[DFT (PBEsol)] diffusion of the Si vacancy along the metastable form of the coincidence interface of C54 TiSi2(001) with N-terminated wurtzite AlN(000-1), matched at 4:9 surface cells, rotated by 0.1°, AlN strained by 2.5% and 1.9%, with a the shortest axis and c the longest (remark: the same calculation in r2SCAN missed its lab check; an idealized interface; the clean interface may be only metastable): energy change on moving the defect from bulk TiSi2 to the boundary (negative if energetically favourable) = -2.52 eV
[r2SCAN-D4/SMD//B3LYP-D4 with no outer waters] the aqueous equilibrium [Zn(H2O)6]²⁺ + C3H4N2 ⇌ [Zn(C3H4N2)(H2O)5]²⁺ + H2O, ligand, in any protonation state: pyrazole (remark: the same calculation in ωB97M-V/SMD missed its lab check; the method's mean absolute error on like measurements is 8.8 log units): log stability constant (log₁₀ K) at 25 °C = 1.6